Simulation summary

non-crystalline GeSe, reaction Ge-Ge + H2S → Ge-SH + H-Ge of one molecule with one Ge-Ge bond, at one 2.6 Å bond picked as typical, with the attacked Ge bonded to 3 Se and 1 Ge, and the leaving Ge to 2 Se and 1 Ge at angles of 94° and 103° to the bond, in the product
functional: r²SCAN+rVV10
remark: a learned potential made the glass; the attacked bond doesn't fully break
r(Ge_attacked···Ge_leaving): 2.58 Å
d(Ge–S) between the attacked atom and the S from the molecule: 2.31 Å
internuclear distance r from the transferred H to the S of the attacking molecule: 2.87 Å
r(leaving Ge···transferred H): 1.56 Å